First-principles data

Within DFT-r2SCAN, a Ga atom (bonded to 4 O; 3.68 Å from the defect) at an O vacancy (charge +2; the missing O was bonded to 3 Zn; nearest metals Zn at 2.1 Å, Zn at 2.7 Å, Zn at 2.7 Å, Ga at 3.2 Å and Zn at 3.3 Å) in amorphous Ga-Zn oxide (Ga:Zn = 1:2) (remark: not checked against measurements; a learned potential made the glass; includes a lasting rearrangement of the glass; without the cell's charged background, about 0.2 eV higher per unit of positive charge; with the core hole its sign may differ) is found to have an initial-state Ga 1s binding-energy shift (relative to its element's mean in the defect-free film) of 0.39 eV and an initial-state Ga 1s binding-energy shift (relative to the same atom without the defect) of 0.40 eV. An N atom (bonded to 2 C and Ta, and to Al of the surface) of intact adsorbed Ta(NMe2)5 on amorphous Al₂O₃ with 7.2 OH groups/nm² (adsorption density 0.45 nm⁻²) was studied in HSE06 ΔSCF on r2SCAN+rVV10 geometries (remark: its lab check passed, but had no case like this; one small patch, and a learned potential made the glass; the surface is metastable, as it has a lower form; partly dissociated, with a bond stretched by over 18%; at best metastable, as a reacted form is lower; a bond of the surface opens), where its core-level N 1s binding energy (from the vacuum level of the adsorbate-free surface, calibrated to one measured line) equals 403.21 eV. A Sc–O defect pair (Sc(Si)–Oᵢ) in 4H-CSi (4H polytype, charge -1, on the Si site with 4 C at 1.88 to 1.89 Å and the C site with 4 Si at 1.89 Å, atom: O with 1 C at 1.41 Å, 1 Si at 1.61 Å and 1 Sc at 2.00 Å, part of the defect) was studied in PBEsol ΔSCF on r2SCAN geometries (remark: such values missed their lab check; less sure, as charge may have moved towards the hole), where its core-level O 1s binding-energy shift (relative to O on C's site at charge +2) equals -2.25 eV. Within r2SCAN molecular dynamics, the recoil ejection of HfF from the surface of fluorinated monoclinic HfO2(-111), with 18.3 F per nm², then modified (O replaced by 2 F: 2.3 per nm²) (11.92 eV kick of the HfF group as a whole away from the surface along its normal, attached through 4 Hf-F and 1 Hf-O bonds, Hf 2.01 Å below the topmost atom, 1.31 nm² cell at 0 K, one trajectory, fragment = kicked atoms with any co-departing ligands, minus dropped ones) is found to have a kinetic energy of the departing fragment along the normal (at 15.87 fs) of 9.78 eV, a kinetic energy of the departing fragment along the normal (at 35.54 fs) of 5.75 eV, a kinetic energy of the departing fragment along the normal (at 59.54 fs) of 2.74 eV, a kinetic energy of the departing fragment along the normal (at 92.54 fs) of 1.73 eV, a kinetic energy of the departing fragment along the normal (at 131.54 fs) of 1.74 eV and a kinetic energy of the departing fragment along the normal (at 170.54 fs) of 1.56 eV. H₂F₃⁻ attack on the Si-O bond of Si(OH)₂-O in the Si(OH)₂O(SiH₂O)₄ ring, a cluster model of SiO₂, in water (3 additional explicit water molecules, 1 M etchant, associative mechanism) was studied in LC-ωPBE-D3(BJ)/SMD//B3LYP-D4 (remark: this method missed its lab check), where its Gibbs energy of the reactant complex relative to the separated reactants (25 °C) equals 11.2 kJ/mol, its Gibbs energy of the first transition state relative to the separated reactants (Si-F forms and H transfer, 25 °C) equals 46.0 kJ/mol, its Gibbs energy of the intermediate relative to the separated reactants (adduct, 25 °C) equals 30.5 kJ/mol, its Gibbs energy of the second transition state relative to the separated reactants (Si-O breaks and 2 H transfers, 25 °C) equals 41.7 kJ/mol and its Gibbs energy of the product complex relative to the separated reactants (25 °C) equals 7.2 kJ/mol. Within r2SCAN+rVV10, a rearranged amorphous SiO₂ surface with free OH at an adsorbed HF coverage of 1.4 nm⁻² (surface area of 1.45 nm² per cell) (remark: a rebuilt layer, which a real surface needn't reach; from a provisional projection; one patch of a glass that a learned potential made) is found to have a mean H-O ICOHP (added H bonded to 1 O) of -9.32 eV and a mean H-O bond order ICOBI (added H bonded to 1 O) of 0.78. Within RPBE//rev-vdW-DF2, SiH₃CH₃(ads) → CH₃(ads) + SiH₃(ads) on NbSi₂(10-12) (Si termination, Si precoverage 13.7 nm⁻²) (in-plane cell area 1.53 nm²) (remark: the layer has a lower arrangement that the search missed; the reactant is unbound in this method, so this means little) is found to have an activation barrier from the adsorbed reactant of 1.86 eV. Within DFT-r2SCAN, the (001) surface of ZrO2 in P42/nmc (tetragonal structure, 15.7 Å slab, relaxed in the 1×1 cell, cut between atomic planes 0.56 Å apart, with O outermost on both sides, for the O atom 1.87 Å below the outermost atom) is found to have an outward displacement from the bulk site of 0.16 Å, a lateral displacement from the bulk site of 0.00 Å, a Bader charge of -1.34 e and a shortest O-Zr distance of 2.026 Å.